{"compound": "Cd5OS4(1 0 0) slab", "space_group": "I-4m2", "system": "8.1 Å film", "method": "HISS", "remark": "doubtful: the cells may differ in a second way, such as a distortion that only some of them made, so their differences needn't come from the stated change", "conduction band minimum below the vacuum level [eV]": 4.07}
{"compound": "Bi2MnMgS4Br2(0 1 0) slab", "space_group": "C2/m", "system": "7.8 Å film", "method": "r2SCAN+rVV10", "remark": "not the ground state", "conduction band minimum below the vacuum level [eV]": 3.92}
{"compound": "InGaSe3", "space_group": "C2/m", "system": "sheet, 2 layers", "method": "EV93", "conduction band minimum below the vacuum level [eV]": 4.43}
{"compound": "ZrO2", "system": "(001) film, about 8 Å thick, with Se for the outermost O", "method": "PBE0@PBE", "conduction band minimum below the vacuum level [eV]": 4.15}
{"compound": "CaO3", "system": "thin film exposing the (010) face, about 9 Å thick", "method": "LDA", "conduction band minimum below the vacuum level [eV]": 2.88}
{"compound": "Sn2Ge3S2Se3(0 1 0) slab", "space_group": "Cm", "system": "4.0 Å film", "method": "HSE06", "conduction band minimum below the vacuum level [eV]": 3.60}
{"compound": "YScO3", "space_group": "Pnma", "system": "(001) surface, 5.4 Å film", "method": "HSE06", "conduction band minimum below the vacuum level [eV]": 2.02}
{"compound": "SrRbSb(1 0 0) slab", "space_group": "P4/nmm", "system": "5.6 Å film", "method": "LDA", "conduction band minimum below the vacuum level [eV]": 1.99}
{"compound": "TiHf3Se8", "system": "atomically thin sheet", "method": "WC", "conduction band minimum below the vacuum level [eV]": 5.34}
{"compound": "MgCs2Br4(1 0 0) slab", "space_group": "I4/mmm", "system": "5.4 Å film", "method": "PBEsol", "conduction band minimum below the vacuum level [eV]": 1.83}
{"compound": "PdPb2Cl6(0 0 1) slab", "space_group": "P21/c", "system": "4.0 Å film", "method": "HSE06", "conduction band minimum below the vacuum level [eV]": 4.41}
{"compound": "Hg2SnSiAs4", "space_group": "I-4", "system": "(100) surface, 9.0 Å film", "method": "HISS", "conduction band minimum below the vacuum level [eV]": 4.18}
{"compound": "Au2Ag2AsF(0 1 0) slab", "space_group": "Fdd2", "system": "3.6 Å film", "method": "GAM", "conduction band minimum below the vacuum level [eV]": 3.67}
{"compound": "CdKAs(1 0 0) slab", "space_group": "P4/nmm", "system": "11.3 Å film", "method": "optB88-vdW", "conduction band minimum below the vacuum level [eV]": 3.10}
{"compound": "HfBaSe3(1 1 0) slab", "space_group": "Cmcm", "system": "10.0 Å film", "method": "HISS+SOC", "conduction band minimum below the vacuum level [eV]": 3.44}
{"compound": "Al3In2P3As2(0 1 0) slab", "space_group": "Cm", "system": "6.1 Å film", "method": "PBEsol", "conduction band minimum below the vacuum level [eV]": 4.98}